Crystal, Space group, System, Method, Remark, Result
monoclinic BiLaK2Se4, "P2/m, no. 10", -, DFT-LDA, -, theoretical energy gap 1.6 eV
CuP4, -, "film, in (010) orientation,, t ≈ 7 Å, outermost P atoms replaced with Sb", HSE06 hybrid DFT, -, theoretical energy gap 0.0 eV
monoclinic Ga3In4As4Sb3, "Cm, no. 8", "neutral antimony monovacancy (V_Sb) (site 2 of 3), supercell of 42 atoms", r2SCAN meta-GGA, -, mean radial displacement of the defect's first coordination shell (positive outward) -0.396 Å; maximum host-atom displacement Δr_max 0.650 Å
monoclinic Ga4Al2NP3As2, "Pm, no. 6", -, GFN1-xTB (tight binding), -, bulk elastic modulus 68 GPa
tetragonal FeBe12, "I4/mmm, no. 139", -, PBEsol+DMFT, -, largest persistent d-electron local moment in the paramagnet 0.247 μB; highest instantaneous on-site magnetic moment of the d electrons 1.633 μB
CuBa2P2O8, -, "film, in (001) orientation,, t ≈ 13 Å, outermost O atoms replaced with S", HSE06 hybrid DFT, -, ionization energy 7.2 eV
tetragonal RuPrGe(100), "P4/nmm, no. 129", 4.2 Å thick, BEEF-vdW, doubtful: it includes the strain energy of another functional's geometry, surface energy per unit area 1.2 J/m^2
orthorhombic dimolybdenum carbide(001), "Pnnm, no. 58", 10.5 Å thick, HSE06 hybrid DFT, doubtful: it includes the strain energy of another functional's geometry, surface energy per unit area 3.4 J/m^2
PdAu2Cu4Sn5, P3m1, "Li substituting for Cu (site 1 of 4), 1 in 12", PET-OMat-S (machine-learned potential), -, substitution energy E_sub -0.3 eV
tetragonal InRu3Nb2(110), "P4/mmm, no. 123", 6.7 Å thick, HSE06 hybrid DFT, -, E_vac − EF 4.7 eV
monoclinic Nb2Ta2ZrHf, "Cm, no. 8", -, DFT (PBEsol), -, atomic volume 19 Å3/atom
hexagonal SnCo3Nb2(10-10), "P63/mmc, no. 194", 8.6 Å thick, DFT-LDA, doubtful: it includes the strain energy of another functional's geometry, surface energy per unit area 3.0 J/m^2
orthorhombic Al6RhIr5(010), "Cmmm, no. 65", 12.7 Å thick, DFT (PBEsol), -, surface energy per unit area 2.0 J/m^2
rhombohedral Ni2BaGe, "R-3m, no. 166", "substitutional silver on the nickel site (Ag_Ni), 1 out of 16", HSEsol, -, D(E) averaged from about 0.4 eV below to about 0.4 eV above EF 0.502 states/eV per atom
monoclinic YSeO3F(001), "P21/c, no. 14", 10.6 Å thick, DFT-LDA, -, electron affinity χ 3.7 eV
tetragonal NbTi(110), "I4/mmm, no. 139", 8.2 Å thick, DFT (PBEsol), -, D(E) averaged from about 0.2 eV below to about 0.2 eV above EF 1.412 states/eV per atom